* HfSnS3Se [Cm]: rev-vdW-DF2 (remark: doubtful) DOS within ~0.2 eV of E_F 0.150 states/eV per atom